formula, system, theory, remark, result
a-HfO2/a-In3GaZn2O8 stack, "N on O's site with added H (charge 0; 2.4 Å into the amorphous In3GaZn2O8 from the interface; nearest its centre are H at 0.5 Å, N at 0.5 Å and Zn at 2.1 Å) in a stack", PBEsol on HSE06 geometries, atoms' shifts narrowly missed their lab check; one small model of the interface; a lower structure may be missing, "initial-state Zn 2p binding-energy shift caused by the defect (one atom 2.1 Å from the defect's centre) 0.33 eV; initial-state In 3d binding-energy shift caused by the defect (one atom 2.3 Å from the defect's centre, the lower in value of 2 sorts there) -0.08 eV; initial-state In 3d binding-energy shift caused by the defect (one atom 2.3 Å from the defect's centre, the higher in value of 2 sorts there) 0.09 eV; initial-state O 1s binding-energy shift caused by the defect (one atom 2.8 Å from the defect's centre) 0.01 eV; initial-state In 3d binding-energy shift caused by the defect (one atom 2.8 Å from the defect's centre) 0.29 eV; initial-state O 1s binding-energy shift caused by the defect (mean over 2 atoms 2.9 Å from the defect's centre, the lower in value of 2 sorts there) -0.07 eV"
amorphous HfO2 on amorphous InGaZnO4, "O vacancy with added F (charge +1; 0.8 Å into the amorphous InGaZnO4 from the interface; nearest its centre are F at 0.0 Å, Zn at 2.0 Å and Ga at 2.1 Å) in a stack", PBEsol on HSE06 geometries, atoms' shifts narrowly missed their lab check; one small model of the interface; includes a wider rearrangement of the stack; atoms move off their sites, "initial-state Zn 2p binding-energy shift caused by the defect (one atom 2.0 Å from the defect's centre) 0.02 eV; initial-state Ga 2p binding-energy shift caused by the defect (one atom 2.1 Å from the defect's centre) 0.25 eV; initial-state Hf 4f binding-energy shift caused by the defect (one atom 2.3 Å from the defect's centre) 0.27 eV; initial-state O 1s binding-energy shift caused by the defect (one atom 2.5 Å from the defect's centre) 0.25 eV; initial-state O 1s binding-energy shift caused by the defect (one atom 2.7 Å from the defect's centre, the lower in value of 2 sorts there) 0.17 eV; initial-state O 1s binding-energy shift caused by the defect (one atom 2.7 Å from the defect's centre, the higher in value of 2 sorts there) 0.28 eV"
a-Al2O3/a-InGaZn4O7 stack, "C on O's site with added H (charge -1; 1.6 Å into the amorphous InGaZn4O7 from the interface; nearest its centre are C at 0.5 Å, H at 0.5 Å and Zn at 2.0 Å) in a stack", PBEsol on HSE06 geometries, atoms' shifts narrowly missed their lab check; one small model of the interface; a lower structure may be missing, "initial-state Zn 2p binding-energy shift caused by the defect (one atom 2.0 Å from the defect's centre, the lower in value of 2 sorts there) -0.11 eV; initial-state Zn 2p binding-energy shift caused by the defect (one atom 2.0 Å from the defect's centre, the higher in value of 2 sorts there) -0.05 eV; initial-state Zn 2p binding-energy shift caused by the defect (one atom 2.2 Å from the defect's centre) -0.29 eV; initial-state Zn 2p binding-energy shift caused by the defect (one atom 2.4 Å from the defect's centre) -0.03 eV; initial-state O 1s binding-energy shift caused by the defect (one atom 2.6 Å from the defect's centre) -0.48 eV; initial-state O 1s binding-energy shift caused by the defect (one atom 2.9 Å from the defect's centre) -0.49 eV"
a-HfO2/a-InGaZn4O7 stack, "O vacancy with 2 N in place of 2 O beside it (charge +2; 0.8 Å into the amorphous InGaZn4O7 from the interface; nearest its centre are N at 0.4 Å, N at 1.1 Å and Hf at 2.0 Å) in a stack", PBEsol on HSE06 geometries, atoms' shifts narrowly missed their lab check; one small model of the interface; includes a wider rearrangement of the stack; atoms move off their sites, initial-state Zn 2p binding-energy shift caused by the defect (one atom 4.2 Å from the defect's centre) 0.00 eV